First-principles data

Calculations on the point defect Os_Al in wurtzite aluminum nitride (P6₃mc) (charge +2, spin 1/2, about Cs symmetry, nucleus: N with 1 Os at 1.88 Å and 3 Al at 1.95 to 1.98 Å, 1.88 Å from the atom with the most spin, mean of 2 alike) with PBEsol on HSE06 geometries yield a ¹⁴N isotropic hyperfine coupling constant of -0.27 MHz, a ¹⁴N dipolar HFCC A_dip (A∥ = A_iso + 2A_dip) of 4.97 MHz, a ¹⁴N nuclear quadrupole coupling constant of 1.28 MHz and an atomic spin population (Voronoi partitioning) of 0.094 electrons.